Calculated properties

monoclinic zirconium dioxide (P2_1/c, #14), magnesium–chlorine defect pair (Mg_Zr–Cl_O), charge -2, spin 1/2, on the O site with 3 Zr at a mean 2.09 Å, about C1 symmetry, nucleus: Cl with 1 Mg at 2.35 Å and 2 Zr at 2.48 to 2.53 Å, part of the defect, 2.48 Å from the atom with the most spin by r2SCAN on HSE06 geometries → eQV_zz/h for ³⁵Cl 9.00 MHz, local spin population from Voronoi analysis 0.010 electrons